Tl2Pd3(P2O7)2 (Imma) by r²SCAN -> heat of formation -1.73 eV/atom